Simulation summary

crystal & symmetry & case & method & change in volume [%] \\
\hline
211 MAX phase vanadium aluminium carbide & - & under an applied pressure of 12 GPa & PBEsol & -5.560 \\
stishovite (silicon(IV) oxide) & P42/mnm & under an applied pressure of 4 GPa & PBEsol & -1.334 \\
chalcopyrite-type LiPN2 & - & under an applied pressure of 20 GPa & PBEsol & -10.79 \\
elemental ruthenium & - & under an applied pressure of 3 GPa & PBEsol & -0.842 \\
Ti2CGe MAX phase & P63/mmc & under an applied pressure of 9 GPa & PBEsol & -4.718 \\
beta-PbO2 & P42/mnm & at 1.5 GPa & r2SCAN & -1.081 \\
carbon & R-3m & under an applied pressure of 2 GPa & rev-vdW-DF2 & -4.222 \\
2H-NbLiS2 & - & under an applied pressure of 3 GPa & PBEsol & -3.162 \\
dilithium cyanamide & I4/mmm & under an applied pressure of 6 GPa & PBEsol & -9.920 \\
TiP-type zirconium monoarsenide & P63/mmc & under an applied pressure of 16 GPa & r2SCAN & -9.816 \\
hexagonal close-packed rhenium & - & under an applied pressure of 2.5 GPa & PBEsol & -0.620 \\
rutile germanium(IV) oxide & P42/mnm & under an applied pressure of 1.5 GPa & PBEsol & -0.650 \\
akimotoite (magnesium metasilicate) & - & under an applied pressure of 9 GPa & PBEsol & -4.022 \\
3R-copper aluminum dioxide & - & under an applied pressure of 2 GPa & PBEsol & -1.123 \\
rutile magnesium difluoride & - & under an applied pressure of 6 GPa & PBEsol & -5.133 \\
Bi2Mg2Ca & P-3m1 & under an applied pressure of 1 GPa & PBEsol & -2.470 \\
LiBSiO4 & I-4 & under an applied pressure of 10 GPa & PBEsol & -8.239 \\
rhombohedral lanthanum aluminium oxide & R-3c & under an applied pressure of 3 GPa & PBEsol & -1.470 \\
Hf2Ge & I4/mcm & under an applied pressure of 9 GPa & PBEsol & -5.508 \\
CuInTe2 & I-42d & at 1.5 GPa & PBEsol & -2.717 \\
D022 titanium trialuminide & - & under an applied pressure of 3 GPa & PBEsol & -2.521 \\
dolomite MgCaC2O6 & R-3 & under an applied pressure of 4 GPa & PBEsol & -3.903 \\
ordered Cd0.5Zn0.5Se & P-4m2 & under an applied pressure of 2 GPa & PBEsol & -3.106 \\
BN & P-6m2 & at 6 GPa & rev-vdW-DF2 & -10.37 \\